Simulation summary

At the DFT-PBEsol level, the Ga_Mo^{×} defect in Mo6PtGa (Pm-3, #200) (32-atom supercell, referenced to the pure elements) shows a ΔEf of 0.7 eV.

According to SevenNet-0 (machine-learned potential), the H_i^{×} defect in CsAgC2 (P42/mmc, #131) (32-atom supercell, referenced to the pure elements) has a ΔEf of -0.2 eV.